Simulation summary

We ran PBE0-D3(BJ) on the gas-phase reaction SiF3(OH) → SiF2(OH) + F and found that its Si-F bond length to the leaving ligand in the reactant is 1.572 Å, its overall Wiberg-Mayer bond order between the leaving ligand and the rest of the complex is 0.68, its relaxed force constant of the breaking bond is 592 N/m, its q_Bader(LG), reactant (LG = leaving group) is -0.85 e and its electronic bond dissociation energy without fragment relaxation is 666 kJ mol⁻¹.